Simulation summary

According to ωB97M-V//ωB97X-D3(BJ), a ligand-exchange intermediate for MoI4(g) + AlH3(g) → MoHI3(g) + AlH2I(g) (triplet, with both the old and the new bonds, off the path) (remark: not checked against measurements) has an enthalpy at 298 K relative to the separated reactants of -104.0 kJ/mol.

At the ωB97M-V//ωB97X-D3(BJ) level, the initial complex of HfCl4 with SiH(CH3)3 on the gas-phase ligand-exchange pathway to HfHCl3 + SiCl(CH3)3 (calculated as a singlet) (remark: not checked against measurements) shows an enthalpy at 298 K relative to the separated reactants of -31.3 kJ/mol.

At the PW6B95-D3(BJ)//ωB97X-D3(BJ) level, an intermediate of the gas-phase ligand exchange Ni(CH2CHCH2)Cp + AlH(CH3)2 → NiHCp + Al(CH2CHCH2)(CH3)2 (singlet state, old and new bonds both present) (remark: not checked against measurements) shows an enthalpy at 298 K relative to the separated reactants of -81.3 kJ/mol.

According to r2SCAN-D4//ωB97X-D3(BJ), the reactant complex (RC) for the addition reaction MoO2Br2 + N2H4 → MoO(NH2NH)(OH)Br2 in the gas phase (calculated as a singlet) (remark: not checked against measurements) has an enthalpy at 298 K relative to the separated reactants of -84.6 kJ/mol.

At the r2SCAN-D4//ωB97X-D3(BJ) (ωB97X-V for some structures) level, an intermediate of the gas-phase ligand exchange Ni(tmeda)Cl2 + BH3 → NiH(tmeda)Cl + BH2Cl (triplet, with both the old and the new bonds; tmeda: tetramethylethylenediamine) (remark: not checked against measurements) shows an enthalpy at 298 K relative to the separated reactants of -99.5 kJ/mol.

According to PBE0-D3(BJ)//ωB97X-D3(BJ), the reactant complex of the gas-phase abstraction Ru(dmbd)(CO)3 + NH2 → Ru(CH3C(CH2)C(CH2)CH2)(CO)3 + NH3 (doublet; dmbd: 2,3-dimethylbutadiene) (remark: not checked against measurements) has an enthalpy at 298 K relative to the separated reactants of -13.2 kJ/mol.

According to PBE0-D3(BJ)//ωB97X-D3(BJ), the reactant complex of the gas-phase abstraction RhCl(PF3)2 + SiH3 → Rh(PF3)2 + SiH3Cl (doublet) (remark: not checked against measurements) has an enthalpy at 298 K relative to the separated reactants of -180.7 kJ/mol.

At the PW6B95-D3(BJ)//ωB97X-D3(BJ) level, an intermediate of the gas-phase ligand exchange Nb(CH3O)5 + AlH3 → NbH(CH3O)4 + AlH2(CH3O) (singlet, with both the old and the new bonds) (remark: not checked against measurements) shows an enthalpy at 298 K relative to the separated reactants of -171.0 kJ/mol.

According to r2SCAN-D4//ωB97X-D3(BJ), the exit-channel complex of the gas-phase MoO2Br2 + H → MoO2Br + HBr abstraction (2S+1 = 2) (remark: not checked against measurements) has an enthalpy at 298 K relative to the separated reactants of -39.9 kJ/mol.

According to PW6B95-D3(BJ)//ωB97X-D3(BJ), the reactant complex of the gas-phase reaction HfCpCl3 + SiH3NHSiH3 → Hf(N(SiH3)2)Cl3 + CpH (singlet; second reactant: a molecular model of an imide bridge; surface modeled: silicon nitride) (remark: not checked against measurements) has an enthalpy at 298 K relative to the separated reactants of -46.2 kJ/mol.

At the r2SCAN-D4//ωB97X-D3(BJ) level, the reactant complex of the gas-phase ligand exchange Rh(C2H4)2(acac) + AlH3 → RhH(C2H4)2 + AlH2(acac) (singlet; acac: acetylacetonate) (remark: not checked against measurements) shows an enthalpy at 298 K relative to the separated reactants of -80.7 kJ/mol.

At the PW6B95-D3(BJ)//ωB97X-D3(BJ) level, the pre-reaction complex of the gas-phase reaction SiCl3(CH2CH2CH3) + Si(OCH3)(OSiH3)3 → Si(OSiH3)3(OSiCl2(CH2CH2CH3)) + CH3Cl (singlet; second reactant: a molecular model of a methoxy group; surface modeled: silica) (remark: not checked against measurements) shows an enthalpy at 298 K relative to the separated reactants of -31.4 kJ/mol.